First-principles data

When Al(C2H5)2* + CuCl* → Al(C2H5)2Cl* + Cu* on Al/Cu-terminated θ-CuAl2(101) is calculated with rev-vdW-DF2 (remark: this method missed its lab check; the saddle is only one stage's, and another may be higher; DFT didn't follow the whole path), the energy barrier measured from the isolated adsorbed reactants is 0.00 eV.

We ran PBEsol + harmonic transition-state theory on rescaled r2SCAN geometries and vibrations on interstitial helium (He_i) diffusion in Al3Ti in #139 (slowest direction, parallel to [001]) (remark: not checked against measurements; most of the impurity would be trapped at vacancies, so a measured diffusivity would be lower) and found that its common logarithm of the diffusion constant in m² s⁻¹ at 100 °C is -16.8, its common logarithm of the diffusion constant in m² s⁻¹ at 400 °C is -11.5, its common logarithm of the diffusion constant in m² s⁻¹ at 800 °C is -9.1, its activation energy for diffusion from the Arrhenius slope at 400 °C is 0.88 eV and its log10 of the diffusion pre-exponential factor D_0 (m²/s) at 400 °C is -5.0.

When an ordered monolayer of the phosphonic acid C12H24F3O3P (R-PO(OH)2 → RPO3H* + ½ H2, R = 12,12,12-trifluorododecyl) on unmodified platinum (111) (surface density 5 molecules per nm², 1 in each cell) is calculated with BEEF-vdW on rev-vdW-DF2 geometries (remark: not checked against measurements), the substrate workfunction (WF) before SAM deposition is 5.92 eV.

When a C atom (bonded to 3 C, and to Mo of the surface) of intact adsorbed (2,4-dimethylpentadienyl)(ethylcyclopentadienyl)ruthenium on Mo(110) (clean surface) (adsorbed at an areal density of 0.89/nm²) is calculated with PBEsol ΔSCF on r2SCAN+rVV10 geometries (remark: its lab check passed, but had no case like this; partly dissociated, with a bond stretched by over 18%), the C 1s binding energy (referenced to the Fermi level, calibrated to one measured line) is 284.27 eV.

We ran r²SCAN on an ordered substitutional alloy with Ru occupying 1/16 of the Cu sites in Cu in #225 (charge-neutral Cu15Ru supercell (Im-3m) under uniaxial tensile stress along [110]) (remark: run without spin, though a magnetic state lies lower at the highest stress) and found that its E_strain at tensile strain ε = 1% is 0.5 meV/atom, its E_strain at tensile strain ε = 2.5% is 3.0 meV/atom, its E_strain at tensile strain ε = 5% is 10.3 meV/atom, its E_strain at tensile strain ε = 6.2% is 14.6 meV/atom, its E_strain at tensile strain ε = 6.8% is 16.7 meV/atom and its E_strain at tensile strain ε = 7.5% is 19.1 meV/atom.

We ran HISS on Pd on Mg's site in MgO in Fm-3m (net spin 2 μB at charge 0 and 1 μB at charge -1) (remark: such values missed their lab check) and found that its Franck–Condon shift d_FC in charge state 0, from the geometry of charge state -1 is 1.43 eV, its Huang–Rhys factor S for relaxation in charge state 0 from the geometry of charge state -1 is 21, its energy of the effective phonon mode at charge 0, 1D configuration coordinate for the 0/-1 transition is 62 meV, its Franck–Condon shift d_FC in charge state -1, from the geometry of charge state 0 is 1.48 eV, its Huang–Rhys factor S for relaxation in charge state -1 from the geometry of charge state 0 is 22 and its energy of the effective phonon mode at charge -1, 1D configuration coordinate for the 0/-1 transition is 62 meV.

We ran r2SCAN ΔSCF on r2SCAN+rVV10 geometries on an O atom (in C2H3O2; bonded to C, and to Si of the surface; one of 2 alike) of reacted acetic acid (split into C2H3O2 (on C and Si) and H (on C)) on clean 4H-SiC(11-20) surface (adsorbed at an areal density of 0.93/nm²) (remark: other products may be lower) and found that its BE(O 1s) relative to E_vac of the surface prior to adsorption (single-line experimental calibration) is 536.59 eV.

We ran r²SCAN on sigma-5 (210)[001] symmetric tilt grain boundary in fcc Ir with Co impurity (solute swapped for an Ir atom 2.8 Å from the plane of the boundary, one per 0.83 nm² of boundary area) (remark: this method missed its lab check) and found that its energy of the segregated solute minus that of the solute on a substitutional site in bulk Ir is -0.06 eV.